DFT results

Q: What does HSE06 hybrid DFT give for N on O's site with added F near the interface of amorphous SiO2 on amorphous InGaZnO4 (model 2) (6.4 Å into the a-InGaZnO4 from interface 1) (remark: one site in one model; a metastable level; the glass itself may hold the carrier; its depth differs with its charge; this method missed its lab check)?
A: The Et − Ev (-1/-2), a-InGaZnO4 is 0.91 eV.